DFT results

According to PBE-D4, SiO2 (CFI framework, T = 370 K, p = 1 bar) (binary SF6/N2, y_SF6 = 10%) has a selectivity of 537.

According to r2SCAN+rVV10, monazite-type lanthanum arsenate in P2_1/c has a density of 5.60 g/cm³, an energy above competing phases of -204 meV/atom and a cohesive energy of 5.78 eV/atom.

According to PBE, Au3Pd/Ir(111), 150 °C has a d-band centre of -3.63 eV, a lowest exchange energy with the second layer of 0.82 eV, a CO adsorption energy of -1.04 eV, a M-CO stretch of atop CO of 413 cm⁻¹ and a CO coverage of 0.18 ML.

According to HSE, Ca3AsCl3 in Pm-3m has a calculated least direct gap of 2.73 eV.

According to r²SCAN, Nb4NiSn2Si in I4/mcm has a volume of 17.1 Å³ per atom.

According to DD-r2SCANH with spin-orbit coupling, α-lithium gallate has an excess of the least direct gap over the band gap by DD-r2SCANH of 0.20 eV.

At the r2SCAN+rVV10 level, TlCaI3 in Cmcm shows a density of 5.33 g/cm³, an energy above competing phases of -2 meV/atom and a cohesive energy of 3.19 eV/atom.

At the r2SCAN level, SnS, doped with 10^19.25 cm⁻³ Tl, grown at 700 °C with anion share 1 (remark: in holes, at the solubility limit) shows a log10 of the doping limit per cm³ of 20.66.